DFT results

## the reaction MoCp(CO)2(NO)* → Mo(CO)2(NO)* + (Cp)* on Mo(111)
harmonic transition-state theory on RPBE//rev-vdW-DF2 results
remark: an adsorbate's ring lies on the surface, and has nearly left its metal; it probably has a faster way to split
log10 of the forward rate constant in s⁻¹ (200 °C): 7.5
log10 of the forward rate constant in s⁻¹ (300 °C): 8.6
log10 of the forward rate constant in s⁻¹ (400 °C): 9.4

## AlH(CH₃)₂* + CuCl* → AlH(CH₃)₂Cl* + Cu* on Al/Cu-terminated η2-CuAl(001) (b < c < a setting)
harmonic transition-state theory on optB88-vdW//rev-vdW-DF2 results
remark: the same calculation in rev-vdW-DF2 missed its lab check on barriers
log10 of the forward rate constant in s⁻¹ (200 °C, per site at unit coverages): 6.8
log10 of the forward rate constant in s⁻¹ (300 °C, per site at unit coverages): 7.8
log10 of the forward rate constant in s⁻¹ (400 °C, per site at unit coverages): 8.4
log10 of the backward rate constant in s⁻¹ (300 °C, per site at unit coverages): 7.8

## surface reaction N₂O_ads → NO_ads + N_ads on Ru(0001) with 2.0 × 10¹⁴ cm⁻² of preadsorbed CH₂CHCHCH₂, supercell area of 1.02 nm²
harmonic transition-state theory on RPBE//rev-vdW-DF2 results
log10 of the forward rate constant in s⁻¹ (200 °C): 11.8
log10 of the forward rate constant in s⁻¹ (300 °C): 12.0
log10 of the forward rate constant in s⁻¹ (400 °C): 12.2
log10 of the backward rate constant in s⁻¹ (300 °C, per site at unit coverages): -5.6
log10 of the reaction probability per collision from the gas (300 °C, if the layer doesn't block it): -1.6

## reaction H2* → 2 H* on Al-terminated Al3Ti(110) precovered with 3.6 N(CH3)2 per nm², supercell area of 1.4 nm²
harmonic transition-state theory on RPBE//rev-vdW-DF2 results
remark: DFT didn't follow the whole path
log10 of the forward rate constant in s⁻¹ (200 °C): 3.7
log10 of the forward rate constant in s⁻¹ (300 °C): 4.9
log10 of the forward rate constant in s⁻¹ (400 °C): 5.8
log10 of the backward rate constant in s⁻¹ (300 °C, per site at unit coverages): 3.7
log10 of the reaction probability per collision from the gas (300 °C, if the layer doesn't block it): -7.7

## the reaction MoF5* + SiCl3* → MoF4* + SiCl3F* on Si-terminated Mo5Si3(110)
harmonic transition-state theory on optB88-vdW//rev-vdW-DF2 results
remark: the same calculation in rev-vdW-DF2 missed its lab check on barriers; a much lower path may exist; further bonds break past the saddle
log10 of the forward rate constant in s⁻¹ (200 °C, per site at unit coverages): -3.3
log10 of the forward rate constant in s⁻¹ (300 °C, per site at unit coverages): -0.4
log10 of the forward rate constant in s⁻¹ (400 °C, per site at unit coverages): 1.6
log10 of the backward rate constant in s⁻¹ (300 °C, per site at unit coverages): 2.4

## elementary step Si(CH₃)₂(N(C(CH₃)(NCH₃))(CH₃))* → Si(CH₃)(N(C(CH₃)(NCH₃))(CH₃))* + CH₃* on a Co(0001) slab
harmonic transition-state theory on optB88-vdW//rev-vdW-DF2 results
remark: the same calculation in rev-vdW-DF2 missed its lab check on barriers
log10 of the forward rate constant in s⁻¹ (200 °C): 4.9
log10 of the forward rate constant in s⁻¹ (300 °C): 6.3
log10 of the forward rate constant in s⁻¹ (400 °C): 7.2
log10 of the backward rate constant in s⁻¹ (300 °C, per site at unit coverages): 6.4

## CH₃CH(CH₃)OH(ads) → CH₃CH(CH₂)OH(ads) + H(ads) on Rh(111) with 1.3 nm⁻² of preadsorbed hexafluoroacetylacetonate, 1.57 nm² cell, hfac: hexafluoroacetylacetonate
harmonic transition-state theory on optB88-vdW//rev-vdW-DF2 results
remark: the same calculation in rev-vdW-DF2 missed its lab check on clean surfaces' barriers; may be too fast, as any rise to the separated fragments isn't counted
log10 of the forward rate constant in s⁻¹ (200 °C): 6.8
log10 of the forward rate constant in s⁻¹ (300 °C): 7.9
log10 of the forward rate constant in s⁻¹ (400 °C): 8.6

## step in which adsorbed Al(C₂H₅)₃Cl and adsorbed NiCl react to give adsorbed Al(C₂H₅)₂Cl and adsorbed Ni(C₂H₅)Cl on Al-terminated Ni₂Al₃(10-11)
harmonic transition-state theory on rev-vdW-DF2 results
remark: this method missed its lab check on barriers
log10 of the forward rate constant in s⁻¹ (200 °C, per site at unit coverages): 0.8
log10 of the forward rate constant in s⁻¹ (300 °C, per site at unit coverages): 2.8
log10 of the forward rate constant in s⁻¹ (400 °C, per site at unit coverages): 4.2
log10 of the backward rate constant in s⁻¹ (300 °C, per site at unit coverages): -1.2

## the reaction Si2Cl6* → 2 SiCl3* on Si-terminated C54-TiSi2(111) precovered with 3.7 CH3CH(CH3)O per nm², 1.36 nm² cell
harmonic transition-state theory on rev-vdW-DF2 results
remark: this method missed its lab check on clean surfaces' barriers; the surface itself rearranges; the barrier may be too high, as the path starts above the reactants' lowest state; the layer rearranges into a higher form than its reference, and a lower one may exist; only an estimate, as no saddle converged; may be too fast, as any rise to the separated fragments isn't counted
log10 of the forward rate constant in s⁻¹ (200 °C): -6.9
log10 of the forward rate constant in s⁻¹ (300 °C): -3.5
log10 of the forward rate constant in s⁻¹ (400 °C): -1.1

## dissociation of adsorbed AlCl₃F into adsorbed AlCl₃ and F on the Al/Ru-terminated RuAl(110) surface
harmonic transition-state theory on rev-vdW-DF2 results
remark: this method missed its lab check on barriers; DFT didn't follow the whole path
log10 of the forward rate constant in s⁻¹ (200 °C): 5.1
log10 of the forward rate constant in s⁻¹ (300 °C): 6.4
log10 of the forward rate constant in s⁻¹ (400 °C): 7.4
log10 of the backward rate constant in s⁻¹ (300 °C, per site at unit coverages): 7.8

## CHCHCHCHC* → CCHCHCHC* + H* step on a θ-CuAl₂(101) slab with mixed Al/Cu termination
harmonic transition-state theory on RPBE//rev-vdW-DF2 results
remark: the surface itself rearranges
log10 of the forward rate constant in s⁻¹ (200 °C): 2.5
log10 of the forward rate constant in s⁻¹ (300 °C): 4.4
log10 of the forward rate constant in s⁻¹ (400 °C): 5.7
log10 of the backward rate constant in s⁻¹ (300 °C, per site at unit coverages): 8.1

## reaction H2* → 2 H* on Al/Co-terminated CoAl(110) precovered with 14.3 Al per nm², supercell area of 0.91 nm²
harmonic transition-state theory on RPBE//rev-vdW-DF2 results
remark: an adsorbed state may be short-lived
log10 of the forward rate constant in s⁻¹ (200 °C): 3.4
log10 of the forward rate constant in s⁻¹ (300 °C): 4.6
log10 of the forward rate constant in s⁻¹ (400 °C): 5.3

## Pt(CH₃)* → Pt* + CH₃* on the Pt(111) surface
harmonic transition-state theory on r2SCAN+rVV10//rev-vdW-DF2 results
remark: the same calculation in rev-vdW-DF2 missed its lab check on barriers; the barrier may be far too high, as the top wasn't joined to the reactant; no saddle, as the path falls straight to the products
log10 of the forward rate constant in s⁻¹ (200 °C): 5.6
log10 of the forward rate constant in s⁻¹ (300 °C): 6.8
log10 of the forward rate constant in s⁻¹ (400 °C): 7.6
log10 of the backward rate constant in s⁻¹ (300 °C, per site at unit coverages): 8.9

## the reaction AlCl* → Al* + Cl* on Al-terminated NiAl(100)
harmonic transition-state theory on optB88-vdW//rev-vdW-DF2 results
remark: the same calculation in rev-vdW-DF2 missed its lab check on barriers
log10 of the forward rate constant in s⁻¹ (200 °C): 7.0
log10 of the forward rate constant in s⁻¹ (300 °C): 7.9
log10 of the forward rate constant in s⁻¹ (400 °C): 8.6
log10 of the backward rate constant in s⁻¹ (300 °C, per site at unit coverages): 5.9
log10 of the reaction probability per collision from the gas (300 °C): 0.0

## the reaction Si3H8* + Br* → SiH3SiH2SiH2* + HBr* on Si-terminated tetragonal WSi2(112) precovered with 6.4 Br per nm², 1.24 nm² cell
harmonic transition-state theory on r2SCAN+rVV10//rev-vdW-DF2 results
remark: the same calculation in rev-vdW-DF2 missed its lab check on clean surfaces' barriers; the surface itself rearranges; the layer rearranges into a higher form than its reference, and a lower one may exist; the layer has a lower arrangement that the search missed; the barrier may be too high, as the path starts above the reactants' lowest state
log10 of the forward rate constant in s⁻¹ (200 °C, per site at unit coverages): -14.4
log10 of the forward rate constant in s⁻¹ (300 °C, per site at unit coverages): -9.9
log10 of the forward rate constant in s⁻¹ (400 °C, per site at unit coverages): -6.7

## *Hf(NH)Cl₂ + *H → *Hf(NH)Cl + *HCl on the mixed Hf/N-terminated HfN(100) surface
harmonic transition-state theory on r2SCAN+rVV10//rev-vdW-DF2 results
remark: the same calculation in rev-vdW-DF2 missed its lab check on barriers; the path's real top is probably higher; a lower minimum lies just before the saddle; only an estimate, as no saddle converged; a reactant or product has no intact minimum
log10 of the forward rate constant in s⁻¹ (200 °C, per site at unit coverages): -21.5
log10 of the forward rate constant in s⁻¹ (300 °C, per site at unit coverages): -15.4
log10 of the forward rate constant in s⁻¹ (400 °C, per site at unit coverages): -11.0

## AlH(CH₃)₂* → AlH(CH₃)* + CH₃* over RhAl(110) terminated by Al and Rh, CH₂CHCH₂ precoverage 3.0 nm⁻², supercell area of 1.01 nm²
harmonic transition-state theory on optB88-vdW//rev-vdW-DF2 results
remark: the same calculation in rev-vdW-DF2 missed its lab check on clean surfaces' barriers; the saddle has no imaginary mode on a rigid slab
log10 of the forward rate constant in s⁻¹ (200 °C): 2.2
log10 of the forward rate constant in s⁻¹ (300 °C): 4.0
log10 of the forward rate constant in s⁻¹ (400 °C): 5.2
log10 of the backward rate constant in s⁻¹ (300 °C, per site at unit coverages): 4.0
log10 of the reaction probability per collision from the gas (300 °C, if the layer doesn't block it): 0.0

## reaction TaCp(CO)2* → Ta(CO)2* + (Cp)* on N-terminated ε-TaN(10-11)
harmonic transition-state theory on optB88-vdW//rev-vdW-DF2 results
remark: the same calculation in rev-vdW-DF2 missed its lab check on barriers; a pose with a barely broken bond is lower; a much lower path may exist
log10 of the forward rate constant in s⁻¹ (200 °C): 2.6
log10 of the forward rate constant in s⁻¹ (300 °C): 4.5
log10 of the forward rate constant in s⁻¹ (400 °C): 5.8

## reaction Si₃H₈* → SiH₃SiH₂SiH₂* + H* on Si-terminated NiSi₂(111) precovered with 5.2 CH₂CHCH₂ per nm², supercell area of 1.15 nm²
harmonic transition-state theory on r2SCAN+rVV10//rev-vdW-DF2 results
remark: the same calculation in rev-vdW-DF2 missed its lab check on clean surfaces' barriers; the surface itself rearranges; the layer has a lower arrangement that the search missed; the search may have missed a lower arrangement of the layer; the barrier may be too low, as DFT didn't follow the whole path
log10 of the forward rate constant in s⁻¹ (200 °C): -7.5
log10 of the forward rate constant in s⁻¹ (300 °C): -4.1
log10 of the forward rate constant in s⁻¹ (400 °C): -1.7
log10 of the backward rate constant in s⁻¹ (300 °C, per site at unit coverages): -6.1

## elementary step *Zn(C₂H₅)₂ + *WOF₄ → *Zn(C₂H₅)₂F + *WOF₃ on the W(110) surface
harmonic transition-state theory on RPBE//rev-vdW-DF2 results
remark: only an estimate, as no saddle converged; further bonds break past the saddle
log10 of the forward rate constant in s⁻¹ (200 °C, per site at unit coverages): -13.1
log10 of the forward rate constant in s⁻¹ (300 °C, per site at unit coverages): -8.5
log10 of the forward rate constant in s⁻¹ (400 °C, per site at unit coverages): -5.3

## SiH₃CH₃* → SiH₂CH₃* + H* reaction on CH₃-precovered (8.2 CH₃/nm²) RuSi(110) of CsCl type with Ru/Si termination, supercell area of 0.97 nm²
harmonic transition-state theory on RPBE//rev-vdW-DF2 results
remark: the surface itself rearranges; the layer rearranges into a higher form than its reference, and a lower one may exist; the reactant is unbound in this method, so this means little
log10 of the forward rate constant in s⁻¹ (200 °C): 9.9
log10 of the forward rate constant in s⁻¹ (300 °C): 10.5
log10 of the forward rate constant in s⁻¹ (400 °C): 10.9

## the reaction CH2CH(CH2)O* → CH2CH(CH)O* + H* on Ir(100)
harmonic transition-state theory on optB88-vdW//rev-vdW-DF2 results
remark: the same calculation in rev-vdW-DF2 missed its lab check on barriers
log10 of the forward rate constant in s⁻¹ (200 °C): 7.1
log10 of the forward rate constant in s⁻¹ (300 °C): 8.2
log10 of the forward rate constant in s⁻¹ (400 °C): 8.9
log10 of the backward rate constant in s⁻¹ (300 °C, per site at unit coverages): 7.1

## surface reaction Si₃H₈* → SiH₃SiHSiH₃* + H* over CoSi(100) (Co/Si termination) at a Me-amd coverage of 3.2 per nm², 1.56 nm² cell, Me-amd: N,N'-dimethylacetamidinate
harmonic transition-state theory on rev-vdW-DF2 results
remark: this method missed its lab check on clean surfaces' barriers; it may split as it lands; the layer has a lower arrangement that the search missed; the barrier may be far too high, as the path may not begin at the reactant's lowest pose
log10 of the forward rate constant in s⁻¹ (200 °C): -1.1
log10 of the forward rate constant in s⁻¹ (300 °C): 1.0
log10 of the forward rate constant in s⁻¹ (400 °C): 2.5

## Al–acac bond scission in Al(acac)(CH₃)₂* yielding Al(CH₃)₂* + acac* on Ni(111), acac: acetylacetonate
harmonic transition-state theory on RPBE//rev-vdW-DF2 results
remark: a pose with a barely broken bond is lower; DFT didn't follow the whole path; the reactant is unbound in this method, so this means little
log10 of the forward rate constant in s⁻¹ (200 °C): 5.0
log10 of the forward rate constant in s⁻¹ (300 °C): 6.5
log10 of the forward rate constant in s⁻¹ (400 °C): 7.6

## the reaction CH3CH(CH2)NCHCH* → CH3CH(CH)NCHCH* + H* on Ni/Si-terminated NiSi(010) (axes b < a < c)
harmonic transition-state theory on RPBE//rev-vdW-DF2 results
log10 of the forward rate constant in s⁻¹ (200 °C): -0.1
log10 of the forward rate constant in s⁻¹ (300 °C): 2.2
log10 of the forward rate constant in s⁻¹ (400 °C): 3.9
log10 of the backward rate constant in s⁻¹ (300 °C, per site at unit coverages): 6.7

## the reaction PtCl2(CO)2* → PtCl2(CO)* + CO* on Si-terminated PtSi(011) (axes b < a < c) precovered with 5.7 Cl per nm², 1.58 nm² cell
harmonic transition-state theory on r2SCAN+rVV10//rev-vdW-DF2 results
remark: the same calculation in rev-vdW-DF2 missed its lab check on clean surfaces' barriers; the saddle has no imaginary mode on a rigid slab; the surface itself rearranges; the layer rearranges into a higher form than its reference, and a lower one may exist; may be too fast, as any rise to the separated fragments isn't counted
log10 of the forward rate constant in s⁻¹ (200 °C): -1.6
log10 of the forward rate constant in s⁻¹ (300 °C): 0.7
log10 of the forward rate constant in s⁻¹ (400 °C): 2.3
log10 of the reaction probability per collision from the gas (300 °C, if the layer doesn't block it): -12.2

## the reaction Si2Cl6* → SiCl2SiCl3* + Cl* on Si-terminated CoSi2(111) precovered with 3.4 (Cp) per nm², 1.49 nm² cell
harmonic transition-state theory on r2SCAN+rVV10//rev-vdW-DF2 results
remark: the same calculation in rev-vdW-DF2 missed its lab check on clean surfaces' barriers; the surface itself rearranges; the search may have missed a lower arrangement of the layer; the barrier may be too low, as DFT didn't follow the whole path; may be too fast, as any rise to the separated fragments isn't counted
log10 of the forward rate constant in s⁻¹ (200 °C): -1.8
log10 of the forward rate constant in s⁻¹ (300 °C): 0.8
log10 of the forward rate constant in s⁻¹ (400 °C): 2.6
log10 of the reaction probability per collision from the gas (300 °C, if the layer doesn't block it): -11.3

## reaction AlH3(N(CH3)3)* → AlH2(N(CH3)3)* + H* on Al-terminated γ-TiAl(110) precovered with 8.8 CH3 per nm², supercell area of 1.37 nm²
harmonic transition-state theory on rev-vdW-DF2 results
remark: this method missed its lab check on clean surfaces' barriers; the surface itself rearranges; the layer rearranges into a lower form than its reference; it may split as it lands; counts from the reactant's rearranged layer; the search may have missed a lower arrangement of the layer; may include a further rebuilding of the surface; the layer is metastable; may be too fast, as any rise to the separated fragments isn't counted
log10 of the forward rate constant in s⁻¹ (200 °C): 5.1
log10 of the forward rate constant in s⁻¹ (300 °C): 6.5
log10 of the forward rate constant in s⁻¹ (400 °C): 7.5

## Cl loss from adsorbed Al(CH₃)₂Cl to give Al(CH₃)₂* and Cl* on the Al/Ir termination of IrAl(110) after preadsorption of 9.8 F atoms nm⁻², supercell area of 1.02 nm²
harmonic transition-state theory on r2SCAN+rVV10//rev-vdW-DF2 results
remark: the same calculation in rev-vdW-DF2 missed its lab check on clean surfaces' barriers; the surface itself rearranges; the layer rearranges into a higher form than its reference, and a lower one may exist; an adsorbed state may be short-lived; it may split as it lands; the layer has a lower arrangement that the search missed; the saddle has no imaginary mode on a rigid slab; the search may have missed a lower arrangement of the layer; may include a further rebuilding of the surface; may be too fast, as any rise to the separated fragments isn't counted
log10 of the forward rate constant in s⁻¹ (200 °C): 11.6
log10 of the forward rate constant in s⁻¹ (300 °C): 11.7
log10 of the forward rate constant in s⁻¹ (400 °C): 11.7

## transfer of one bromine atom from ScBr₃* to the surface, leaving ScBr₂*, on Al₃Sc(111) (Al/Sc-terminated, 8.6 preadsorbed CH₃/nm²), supercell area of 1.16 nm²
harmonic transition-state theory on optB88-vdW//rev-vdW-DF2 results
remark: the same calculation in rev-vdW-DF2 missed its lab check on clean surfaces' barriers; the layer rearranges into a higher form than its reference, and a lower one may exist; the barrier may be too high, as the path starts above the reactants' lowest state; the saddle has no imaginary mode on a rigid slab; may be too fast, as any rise to the separated fragments isn't counted
log10 of the forward rate constant in s⁻¹ (200 °C): -9.3
log10 of the forward rate constant in s⁻¹ (300 °C): -5.7
log10 of the forward rate constant in s⁻¹ (400 °C): -3.1

## SiH₄* + Br* → SiH₃* + HBr* on Mo/Si-terminated tetragonal MoSi₂(110)
harmonic transition-state theory on RPBE//rev-vdW-DF2 results
log10 of the forward rate constant in s⁻¹ (200 °C, per site at unit coverages): -0.3
log10 of the forward rate constant in s⁻¹ (300 °C, per site at unit coverages): 2.0
log10 of the forward rate constant in s⁻¹ (400 °C, per site at unit coverages): 3.6
log10 of the backward rate constant in s⁻¹ (300 °C, per site at unit coverages): 12.3

## reaction SiH3CH3* → SiH2CH3* + H* on Si-terminated IrSi(011) (axes b < a < c) precovered with 2.5 CH2CHCH2 per nm², supercell area of 1.57 nm²
harmonic transition-state theory on r2SCAN+rVV10//rev-vdW-DF2 results
remark: the same calculation in rev-vdW-DF2 missed its lab check on clean surfaces' barriers
log10 of the forward rate constant in s⁻¹ (200 °C): 9.4
log10 of the forward rate constant in s⁻¹ (300 °C): 9.7
log10 of the forward rate constant in s⁻¹ (400 °C): 9.9
log10 of the backward rate constant in s⁻¹ (300 °C, per site at unit coverages): -9.1